DFT results

With RPBE on rescaled PBEsol geometries, we obtain for germanium as a solute on the (100) face of Cu (Fm-3m) (on unreconstructed stepped (9 -1 1) with 11.4 Å terraces and step edges parallel to [011], one Ge every 7.6 Å along the step direction) (remark: the same calculation in r2SCAN+rVV10 missed its lab check) a step-edge binding energy E_b (most favourable terrace site to most favourable step site, positive for attraction to the step) of 0.15 eV, a change in step line energy upon Ge segregation from the terrace to the step edge of -20 meV/Å, a log₁₀ of the step/terrace Boltzmann population ratio per site at 25 °C (lowest-energy site of each, dilute limit) of 2.6, a log₁₀ of the step/terrace Boltzmann population ratio per site at 200 °C (lowest-energy site of each, dilute limit) of 1.6 and a log₁₀ of the step/terrace Boltzmann population ratio per site at 400 °C (lowest-energy site of each, dilute limit) of 1.2.